{"compound": "ilmenite-type zinc metatitanate", "space_group": "R-3", "method": "HSE06 hybrid DFT", "magnetic moment per atom [μ_B/atom]": 0.00}
{"compound": "CaMnSiS4", "space_group": "P21", "method": "r2SCAN meta-GGA", "magnetic moment per atom [μ_B/atom]": 0.00}
{"compound": "Sc2GeTe", "space_group": "R-3m", "method": "r2SCAN meta-GGA", "magnetic moment per atom [μ_B/atom]": 0.00}
{"compound": "LaSiBO5", "space_group": "Pc", "method": "HSE06 hybrid DFT", "magnetic moment per atom [μ_B/atom]": 0.00}